{"formula": "K2NaSb", "sg": "F-43m", "xc": "HSE06", "E_f [eV/atom]": -0.46}
{"formula": "ordered ZnSe₀.₆S₀.₂Te₀.₂", "sg": "Cm", "case": "(001) in-plane biaxial strain of -1%", "xc": "PBEsol", "energy difference ΔE with respect to the unstrained lattice [meV/atom]": 1.238, "average in-plane stress (tensile positive) [GPa]": -0.882}
{"formula": "Bi3O4Br", "sg": "P4/mmm", "xc": "SevenNet-0 (machine-learned potential)", "VRH shear modulus G [GPa]": 20.19, "isotropic Young's modulus in the Voigt–Reuss–Hill (VRH) scheme [GPa]": 53.62, "elastic stiffness constant C11 [GPa]": 114.5, "elastic stiffness constant C12 [GPa]": 72.62, "elastic stiffness constant C13 [GPa]": 22.05, "elastic stiffness constant C33 [GPa]": 58.21}
{"formula": "LaOsSi₃", "sg": "I4mm", "case": "(001) in-plane biaxial strain of -2%", "xc": "PBEsol", "remark": "without LO-TO splitting", "highest phonon wavenumber at q = 0 (without LO–TO splitting) [cm-1]": 418}
{"formula": "BaMgOPo", "sg": "P6₃mc", "xc": "HSE06", "lowest zone-center optical phonon frequency (negative if imaginary) [cm-1]": 36.13}
{"formula": "ordered Ge₀.₅Si₀.₅O₂", "sg": "Cc", "xc": "SevenNet-l3i5 (machine-learned potential)", "mean atomic volume [Å³ per atom]": 16.3}
{"formula": "SnSi₄Ge₂C", "sg": "Cm", "xc": "HISS", "E_mix (ref. SnSi₆C and SnGe₆C, both Cm) [meV/atom]": 12.00}
{"formula": "La₆SbAs₃Se₂", "sg": "C2", "xc": "vdW-DF2", "mean atomic volume [Å³ per atom]": 32.6}
{"formula": "TaVSi₄", "sg": "Cm", "xc": "WC", "remark": "doubtful: it includes the strain energy of another functional's geometry", "E_f [eV/atom]": -0.15}
{"formula": "ordered ZnSe₀.₇₅Te₀.₂₅", "sg": "R3m", "xc": "BEEF-vdW", "E_f [eV/atom]": -0.64}
{"formula": "GeSi₃C₃Sn", "sg": "Pmm2", "xc": "r2SCAN+rVV10", "lowest zone-center optical phonon frequency (negative if imaginary) [cm-1]": 64.22}
{"formula": "LiZnPO₄", "sg": "I-4", "xc": "M06", "calculated minimum direct band gap [eV]": 7.615}
{"formula": "SiC", "sg": "Cmmm", "xc": "r2SCAN+D3(BJ)", "lowest zone-center optical phonon frequency (negative if imaginary) [cm-1]": 254.3}
{"formula": "CuMg2GaS4", "sg": "I-4", "xc": "PET-OMAD-S (machine-learned potential)", "mean atomic volume [Å³ per atom]": 20.3}
{"formula": "PtAg₃", "sg": "Pm-3m", "case": "pressure: 8 GPa", "xc": "LDA", "remark": "without LO-TO splitting", "highest phonon wavenumber at q = 0 (without LO–TO splitting) [cm-1]": 218}
{"formula": "IrC", "sg": "P6₃/mmc", "case": "keeping the IrB lattice", "xc": "r2SCAN", "remark": "doubtful", "mean Fermi velocity ⟨v_F⟩ [10⁵ m/s]": 3.426}